Simulation summary

Compound, System, Functional, Remark, d(C–H) [Å], d(C–N) [Å], d_C-C [Å], Vertical position with respect to the top non-H surface atom prior to adsorption [Å]
OH-terminated amorphous SiO2 (4.1 OH nm⁻²), "C atom (in C7H18NSi, which has no bond to the surface; bonded to 2 H, N and C; one of 2 alike) of reacted trimethyl(pyrrolidino)silane (turned into C7H18NSi (with H from the slab, with no bond to the surface)), θ = 0.69 nm⁻²", r2SCAN+rVV10, "one small patch, and a learned potential made the glass; the surface is metastable, as it has a lower form; other products may be lower", 1.09, 1.50, 1.52, 0.7